First-principles data

[DFT (r2SCAN)] Ba8AgGa2 in C2/m: spin polarization at the Fermi level = -4 %
[DFT (r2SCAN)] barium lanthanum beryllium oxide BaLa2BeO5 in P2_1/c: m*_pol (electron) = 11 m_e, polaron-renormalized hole effective mass = 7.3 m_e